{"formula": "the intermediate in the aqueous cleavage of the Si-H bond of Si(OSiH3)2(SiH3)-H (a cluster model of silicon's native oxide) by HF with H3O⁺", "case": "3 further explicit waters, etchant at 1 mol/L, its parts already together, associative path; at this point: adduct", "xc": "ωB97M-V/SMD//B3LYP-D4", "Wiberg bond index of the Si–H bond to the leaving group": 0.85, "IAO-derived charge of the silicon center [e]": 1.25, "IAO charge on the leaving H [e]": -0.20, "bond order (Wiberg) of the new Si–F linkage": 0.45}
{"formula": "first transition state in the aqueous oxidation of the Si-H bond of Si(OH)-H on an edge of a ten-atom cage cut from silicon and capped with H, as on a (100) face (a cluster model of silicon) by H2O2 with F⁻", "case": "3 further explicit waters, etchant at 1 mol/L, its parts already together, multistep oxidation; at this point: Si-O forms and H transfer", "xc": "ωB97M-V/SMD//B3LYP-D4", "Wiberg bond index of the Si–H bond to the leaving group": 0.87, "IAO-derived charge of the silicon center [e]": 0.86, "IAO charge on the leaving H [e]": -0.18, "Wiberg bond order (WBO) of the forming silicon–oxygen bond": 0.30}
{"formula": "intermediate in the aqueous cleavage of the Si-H bond of Si(SiH3)(OH)2-H (a cluster model of silicon) by water (helped by NH3)", "case": "3 further explicit waters, etchant at 1 mol/L, associative path; at this point: adduct", "xc": "ωB97M-V/SMD//B3LYP-D4", "Wiberg bond index of the Si–H bond to the leaving group": 0.84, "IAO-derived charge of the silicon center [e]": 1.24, "IAO charge on the leaving H [e]": -0.24}
{"formula": "first transition state in the aqueous cleavage of the Si-H bond of SiH(OH)2-H by F⁻", "case": "3 further explicit waters, etchant at 1 mol/L, associative path; at this point: Si-F forms", "xc": "ωB97M-V/SMD//B3LYP-D4", "Wiberg bond index of the Si–H bond to the leaving group": 0.86, "IAO-derived charge of the silicon center [e]": 1.39, "IAO charge on the leaving H [e]": -0.22, "Wiberg bond order (WBO) of the forming silicon–fluorine bond": 0.12}
{"formula": "the second transition state in the aqueous cleavage of the Si-H bond of SiF3-H by acid hydrolysis with H3O⁺", "case": "3 further explicit waters, etchant at 1 mol/L, associative path; at this point: Si-H breaks and H transfer", "xc": "ωB97M-V/SMD//B3LYP-D4", "Wiberg bond index of the Si–H bond to the leaving group": 0.30, "IAO-derived charge of the silicon center [e]": 1.95, "IAO charge on the leaving H [e]": -0.18}
{"formula": "first transition state in the aqueous oxidation of the Si-H bond of SiH(SiH3)2-H (a cluster model of silicon) by HO2⁻", "case": "no further explicit waters, etchant at 1 mol/L, multistep oxidation; at this point: Si-O forms", "xc": "ωB97M-V/SMD//B3LYP-D4", "Wiberg bond index of the Si–H bond to the leaving group": 0.95, "IAO-derived charge of the silicon center [e]": 0.26, "IAO charge on the leaving H [e]": -0.13, "Wiberg bond order (WBO) of the forming silicon–oxygen bond": 0.10}
{"formula": "first transition state in the aqueous cleavage of the Si-H bond of Si(OSiH3)(SiH3)2-H (a cluster model of silicon's native oxide) by HF with H3O⁺", "case": "3 further explicit waters, etchant at 1 mol/L, its parts already together, associative path; at this point: Si-F forms and 2 H transfers", "xc": "ωB97M-V/SMD//B3LYP-D4", "Wiberg bond index of the Si–H bond to the leaving group": 0.91, "IAO-derived charge of the silicon center [e]": 0.68, "IAO charge on the leaving H [e]": -0.15, "Wiberg bond order (WBO) of the forming silicon–fluorine bond": 0.32}